According to HSE06 on r2SCAN geometries, an In atom (bonded to 6 O; 2.42 Å from the defect) at interstitial H (charge -1; as a hydroxyl; nearest metals Zn at 2.3 Å, In at 2.4 Å, Zn at 2.4 Å, Zn at 2.5 Å and Zn at 2.8 Å) in glassy InGaZnO₄ (remark: such values missed their lab check, which had only other elements; a learned potential made the glass; it may ionize in a larger cell; metals trap two of the electrons, and in HSE06 such forms are almost never as stable as charge +1; includes a lasting rearrangement of the glass) has a ¹¹⁵In NMR quadrupolar coupling parameter C_Q of -148 MHz.